crystal; space group; functional; net magnetic moment μ [Bohr magnetons per atom]
TlSbS4; Pcca; r2SCAN+rVV10; 0.00
Pd4Sr5S; P-4m2; r2SCAN; 0.00